Computed values

| compound | space group | case | method | remark | result |
|---|---|---|---|---|---|
| hydrogen-occupied oxygen vacancy (one H) in a-In-Ga-Zn-O, metal atomic ratio In:Ga:Zn = 1:3:2 | - | q = -1, H–Ga = 1.60 Å, H–Zn = 1.96 Å, nearest O at 2.74 Å from H | r2SCAN meta-GGA | a learned potential made the glass; this method's wavenumbers just missed their lab check | ω_max of H (harmonic) 1735 1/cm; Bader charge of the hydrogen atom -0.43 e |
| amorphous InGaZnO4 | - | Ga atom (bonded to 4 O; 3.15 Å from the defect) at interstitial H (charge -1; as H on metal; nearest metals Zn at 1.8 Å, In at 2.0 Å, Ga at 2.8 Å, Ga at 3.1 Å and In at 3.2 Å) | r2SCAN meta-GGA | such values missed their lab check; a learned potential made the glass; usually not the lowest form at this charge | C_Q(⁷¹Ga) 8.1 MHz; EFG tensor asymmetry 0.46 |
| addition MoO2I2(g) + NH3(g) → MoO(NH2)(OH)I2(g) | - | - | ωB97M-V//ωB97X-D3(BJ) | not checked against measurements | enthalpic barrier at 298 K from infinitely separated reactants along the singlet reaction path 98.0 kJ/mol |
| one ruthenium atom on an unsupported GaSe monolayer with one selenium vacancy on the upper side | - | - | HSE06+rVV10 on r2SCAN+rVV10 geometries | not checked against measurements; a trap on the path costs more to leave; from below, a trap on the path costs more to leave; the highest hop lies on one face, not in the crossing; assumes that the spin changes freely; leaving the opening costs more | crossing barrier from the upper face to the lower face, with the landed adatom as initial state 2.78 eV; activation energy for passing through the sheet from below, starting from the landing site 0.11 eV |
| layer of H adatoms on the Si-terminated (110) surface of Mo5Si3 | - | surface cell area 1.01 nm² | rev-vdW-DF2 | - | work function at a coverage of 23.9 per nm² 4.53 eV; average Bader charge per adsorbate at a coverage of 23.9 nm⁻² -0.41 e |
| monoclinic ZrO2 | - | V_Zr–V_O complex, charge -3, spin 1/2, on the O site with 3 Zr at a mean 2.09 Å, about C1 symmetry, nucleus: Zr with 7 O at 2.06 to 2.28 Å, 3.39 Å from the atom with the most spin | r2SCAN on HSE06 geometries | hardly checked against measurements for such a metal; much of the isotropic part may be the PAW potential's error; the isotropic part is numerically unsure by about 3 MHz; the orbital term is left out, and may be large; the isotropic part lacks core polarization; in a test radical the isotropic part was over 25% off the all-electron value | isotropic ⁹¹Zr HFCC -8.32 MHz |
| gas-phase ion-pair formation e⁻ + EtNH2 → NH2CH2CH2⁺ (rearranged) + H⁻ + e⁻ | - | parent molecule: ethylamine | ωB97M-V//ωB97X-D3(BJ) | not checked against measurements | thermochemical reaction threshold ΔE(0 K) 8.71 eV |
| Cl_O defect in a-In-Ga-Zn-O with a cation ratio of In:Ga:Zn = 2:1:2 | - | where the host O had bonds of 1.80 Å to Ga, 1.96 Å to Zn and 2.10 Å to In | HSE06 (relaxed in HSE06) | a learned potential made the glass; not checked against measurements; one site in one model | (+/-) defect level below the bottom of the conduction band -1.91 eV |
| 1H-WS2 monolayer, free-standing, with two side-by-side S vacancies in the upper S plane and one Rh atom | - | relaxed adsorption configuration, approached from below | r2SCAN+rVV10 | - | Q_B(Rh) 0.27 e; Hirshfeld atomic spin moment, Rh 0.72 Bohr magnetons; total spin magnetic moment 1 Bohr magnetons; nearest-neighbour Rh–S distance 2.25 Å; nearest-neighbour Rh–W distance 2.72 Å |
| clean RuAl(110) | - | F atom (bonded to Ta; F-Ta 1.88 Å) of intact adsorbed TaF5, adsorption density 1.00 nm⁻² | r2SCAN ΔSCF on r2SCAN+rVV10 geometries | not checked against measurements; a charge-transfer final state, so the main line may lie higher | F 1s CLS w.r.t. Ta-bound F in TaF5(g) (heavy-neighbour distance 1.84 Å, adsorbate-free surface WF added) -4.70 eV; final-state (screening) part of the F 1s shift (relative to F bonded to Ta in gaseous TaF5, 1.84 Å from its heavy neighbour, after adding the adsorbate-free surface's work function) -2.55 eV |
| gas-phase reaction BCl2(OH) → BCl(OH) + Cl | - | - | a collision-limit estimate on PBE0-D3(BJ) | not checked against measurements | log10 of the upper limit to the high-pressure-limit rate constant (s⁻¹) at 200 °C -37.5; log10 of the upper limit to the high-pressure-limit rate constant (s⁻¹) at 300 °C -28.0; log10 of the upper limit to the high-pressure-limit rate constant (s⁻¹) at 400 °C -21.4 |
| non-crystalline In–Ga–Zn oxide with [In]:[Ga]:[Zn] = 1:2:1 | - | O atom (bonded to 2 Ga and 1 Zn; 2.89 Å from the defect) at interstitial H (charge +1; as a hydroxyl; nearest metals Ga at 2.4 Å, Ga at 2.4 Å, Zn at 2.4 Å, Ga at 2.7 Å and Zn at 2.8 Å) | HSE06 on r2SCAN geometries | such values missed their lab check; a learned potential made the glass | ¹⁷O NMR quadrupolar coupling parameter C_Q 4.51 MHz |
| a-GaZnO (Ga:Zn = 1:5) | - | Zn atom (bonded to 4 O; 3.87 Å from the defect) at an O vacancy holding one H (charge +1; as H on metal; the missing O was bonded to 4 Zn; nearest metals Zn at 1.8 Å, Zn at 1.9 Å, Zn at 1.9 Å, Zn at 2.7 Å and Ga at 3.8 Å) | HSE06 on r2SCAN geometries | such values missed their lab check; a learned potential made the glass | ⁶⁷Zn quadrupole coupling constant (C_Q) 22.0 MHz |
| Si | - | V_Si–Te_Si complex, charge -1, spin 1/2, about Cs symmetry, nucleus: Si with 4 Si at 2.36 Å, 4.01 Å from the atom with the most spin, mean of 2 alike | DD-PBE0 on HSE06 geometries | - | ∫(ρ↑ − ρ↓) dV over the atom's Voronoi cell 0.018 electrons |
| a-Si3N4 with 4.3 NH2/nm² and 4.3 NH/nm² | - | RuO4 adsorbed on a full inhibitor layer of hexafluoroacetylacetone (enol) (bound by Hhfac + NH2* → C5HO2F6* + NH3; 1.7 per nm²), less one molecule per cell,, 1.16 nm² supercell | transition-state theory on rev-vdW-DF2//r2SCAN+rVV10 | not checked against measurements; one patch of a glass that a learned potential made; the slab has a lower form; with estimated vibrations | Arrhenius activation energy for molecular desorption (250 °C) 0.52 eV; log10(k_des/s⁻¹) for molecular desorption at 150 °C 9.2; log10(k_des/s⁻¹) for molecular desorption at 250 °C 10.4; log10(k_des/s⁻¹) for molecular desorption at 350 °C 11.2 |
| nitrided SiO2 on the polar faces of 4H-SiC | - | O atom (bonded to 2 Si at 1.62 to 1.63 Å with an angle of 124°; 0.9 Å into the amorphous SiO2 from the interface at the Si face (0001) of 4H-SiC) in a stack | HSE06 ΔSCF | atoms' shifts narrowly missed their lab check; one small model of the interface | oxygen 1s binding energy minus its average over the interior of the amorphous SiO2 layer -0.80 eV |
| the reaction Ru(Me-amd)* + O* → Ru(CH3NC(CH3)NCH2)* + OH* on Ru(10-15) | - | Me-amd: N,N'-dimethylacetamidinate | optB88-vdW//rev-vdW-DF2 | the same calculation in rev-vdW-DF2 missed its lab check | E_TS − E_IS, with the reactants adsorbed separately as the initial state 1.63 eV |
| AlN | P6_3mc | ordered alloy with Cd substituting for 1 of 8 Al atoms, wurtzite phase, neutral Al7CdN8 cell with P3m1 symmetry, under uniaxial tensile stress in the [0001] direction | r2SCAN meta-GGA | - | length of the most stretched Al–N bond at 0% tensile strain 1.935 Å; length of the most stretched Al–N bond at 1% tensile strain 1.947 Å; length of the most stretched Al–N bond at 2.5% tensile strain 1.967 Å; length of the most stretched Al–N bond at 5% tensile strain 2.012 Å; length of the most stretched Al–N bond at 7.5% tensile strain 2.066 Å; length of the most stretched Al–N bond at 10% tensile strain 2.139 Å |
| shorted FeCAP made of (001)-oriented Pca21 Hf0.5Zr0.5O2 and (0001)-oriented, boron-terminated ZrB2 electrodes | - | ferroelectric: ordered alloy, 8 cation layers, single domain, electrodes: AlB2-type ZrB2 strained to the ferroelectric, interfaces: abrupt, polarization reference: cubic fluorite | r2SCAN+rVV10 | this method missed its lab check; includes any change in the interface's bonding | switching-induced shift of the electron injection barrier (P away from minus toward the electrode) -0.39 eV; n-type Schottky barrier shift for P away from the electrode relative to P toward it, rescaled to a thick ferroelectric layer -0.34 eV; effective charge-screening length l_eff -0.027 Å |
| AlPt | P2_13 | unsupported 0.69-nm-thick nanosheet with (110) faces, made, 12-atomic-layer slab with two Al-terminated surfaces, each cleaved 0.65 Å above the underlying mixed Al–Pt layer | r2SCAN meta-GGA | - | geometry-optimised interlayer separation (layers 1 and 2 from the top) 0.528 Å; geometry-optimised interlayer separation (layers 2 and 3 from the top) 0.539 Å; geometry-optimised interlayer separation (layers 3 and 4 from the top) 0.245 Å |
| gaseous Hf(NMe2)3(NEtMe) | - | name: tris(dimethylamido)(ethylmethylamido)hafnium | ωB97M-V//ωB97X-D3(BJ) | - | positive-ion energy change on relaxing from the neutral's geometry -0.67 eV |
| wurtzite GaN with 25% Zn and 25% Ti on the cation sublattice | - | zero stress, one Ga24Zn12Ti12N48 SQS supercell, best unconstrained minimum-energy path found for switching 48 f.u. | HSE06 on r2SCAN+rVV10 geometries | - | calculated energy band gap (at the transition state) 2.36 eV |
| β-ZrF4(100) | - | reaction Zr* + 4 F* + Ga(NMe2)3(g) → Zr vacancy + ZrF3(NMe2)(g) + GaF(NMe2)2(g) at a top Zr atom (originally bonded to 6 F), 1.54 nm² cell | RPBE//r2SCAN+rVV10 | r2SCAN+rVV10 missed its lab check on which materials etch | energy of the overall reaction per atom removed 0.94 eV |
| polar orthorhombic (Pca2_1) ZrO2, Al on 6.25% of cation sites, compensating O vacancies on 1.56% of O sites, uncompensated O vacancies on 1.56% of O sites | - | zero stress, one Zr30Al2O62 special quasirandom structure (SQS) | r2SCAN meta-GGA | not checked against measurements | unit-cell parameter a 5.265 Å; b-axis lattice parameter 5.048 Å; c lattice parameter 5.070 Å |